Calculations on monoclinic Sr3Ni4Ga2 (space group C2/m) with r2SCAN yield an interband ε2 (3 eV) of 7.6 and an interband ε2 (5 eV) of 3.7. Calculations on tetragonal Ti4Mn3Ga (space group P4/mmm) with r2SCAN yield an interband ε2 (0.5 eV) of 32, an interband ε2 (0.75 eV) of 27, an interband ε2 (1 eV) of 30, an interband ε2 (1.25 eV) of 31, an interband ε2 (1.5 eV) of 32 and an interband ε2 (2 eV) of 27. Calculations on tetragonal Rh4Pt5Zn (space group P4/mmm) with r2SCAN yield an interband ε2 (3 eV) of 13 and an interband ε2 (5 eV) of 4.7. With r2SCAN+rVV10, we obtain for Ba2AgSe3 (space group Cmcm) an interband ε2 (3 eV) of 0.94 and an interband ε2 (5 eV) of 5.7. With r2SCAN, we obtain for rhombohedral MgHfZr2 (space group R-3m) an interband ε2 (3 eV) of 13 and an interband ε2 (5 eV) of 6.7. With r2SCAN, we obtain for ErIrSn (space group P-62m) an interband ε2 (3 eV) of 17 and an interband ε2 (5 eV) of 10. With r2SCAN, we obtain for orthorhombic Pd5Ga (space group Cmmm) an interband ε2 (0.5 eV) of 83, an interband ε2 (0.75 eV) of 60, an interband ε2 (1 eV) of 47, an interband ε2 (1.25 eV) of 41, an interband ε2 (1.5 eV) of 30 and an interband ε2 (2 eV) of 17. Calculations on tetragonal CaZn2Ge2 (space group I4/mmm) with r2SCAN yield an interband ε2 (3 eV) of 21 and an interband ε2 (5 eV) of 7.6. With r2SCAN, we obtain for tetragonal Sr2Pt4AgSi3 (space group P-4m2) an interband ε2 (3 eV) of 8.5 and an interband ε2 (5 eV) of 5.1. Calculations on rhombohedral La5Y3P8 (space group R-3m) with r2SCAN+rVV10 yield an interband ε2 (0.5 eV) of 7.4, an interband ε2 (0.75 eV) of 10, an interband ε2 (1 eV) of 9.8, an interband ε2 (1.25 eV) of 9.0, an interband ε2 (1.5 eV) of 8.7 and an interband ε2 (2 eV) of 8.8. Calculations on orthorhombic Pr2Ni7P4 (space group Pmn2_1) with r2SCAN yield an interband ε2 (0.5 eV) of 86, an interband ε2 (0.75 eV) of 44, an interband ε2 (1 eV) of 32, an interband ε2 (1.25 eV) of 24, an interband ε2 (1.5 eV) of 21 and an interband ε2 (2 eV) of 16. Calculations on hexagonal MgNi6Sn6 (space group P6/mmm) with r2SCAN yield an interband ε2 (0.5 eV) of 86, an interband ε2 (0.75 eV) of 44, an interband ε2 (1 eV) of 31, an interband ε2 (1.25 eV) of 33, an interband ε2 (1.5 eV) of 24 and an interband ε2 (2 eV) of 19. With r2SCAN, we obtain for YZn6Ga2 (space group P4/mmm) an interband ε2 (0.5 eV) of 57, an interband ε2 (0.75 eV) of 44, an interband ε2 (1 eV) of 48, an interband ε2 (1.25 eV) of 45, an interband ε2 (1.5 eV) of 51 and an interband ε2 (2 eV) of 26. Calculations on hexagonal CuAgZn6 (space group P-6m2) with r2SCAN yield an interband ε2 (3 eV) of 17 and an interband ε2 (5 eV) of 3.3. With r2SCAN, we obtain for orthorhombic Ca8Mg2Sn (space group Immm) an interband ε2 (3 eV) of 4.4 and an interband ε2 (5 eV) of 3.0. With r2SCAN, we obtain for rhombohedral Ca2LaAg9 (space group R-3m) an interband ε2 (3 eV) of 3.3 and an interband ε2 (5 eV) of 4.7.